{"compound": "InOOH-type scandium oxide hydroxide", "method": "r2SCAN+rVV10", "magnetic moment [μB per atom]": 0.00}
{"compound": "BaAl2", "space_group": "Fd-3m, cubic", "method": "r2SCAN", "magnetic moment [μB per atom]": 0.00}
{"compound": "FeCo2Sn3", "space_group": "Cmmm", "method": "r2SCAN", "magnetic moment [μB per atom]": 0.00}
{"compound": "Sr-åkermanite (Sr2MgSi2O7)", "space_group": "P-421m", "method": "r2SCAN", "magnetic moment [μB per atom]": 0.00}
{"compound": "RbSrCl3", "space_group": "Pm-3m, cubic", "method": "r2SCAN", "magnetic moment [μB per atom]": 0.00}
{"compound": "Cu2IBr", "space_group": "P4/nmm", "method": "r2SCAN+D4", "magnetic moment [μB per atom]": 0.00}
{"compound": "HfW2Au", "space_group": "P4/nmm, tetragonal", "method": "r2SCAN+rVV10", "magnetic moment [μB per atom]": 0.00}
{"compound": "ordered K0.5Li1.5O", "space_group": "C2/m, monoclinic", "method": "r2SCAN", "magnetic moment [μB per atom]": 0.00}